amorphous indium gallium oxide with an atomic In:Ga ratio of 1:2, O atom (bonded to 1 In and 2 Ga; 3.10 Å from the defect) at an O vacancy (charge 0; the missing O was bonded to 1 In and 2 Ga; nearest metals In at 1.7 Å, Ga at 1.8 Å, Ga at 2.8 Å, Ga at 3.1 Å and In at 3.3 Å) by r2SCAN (remark: such values missed their lab check; a learned potential made the glass; includes a lasting rearrangement of the glass) → oxygen-17 quadrupolar coupling C_Q 4.27 MHz, ηQ 0.64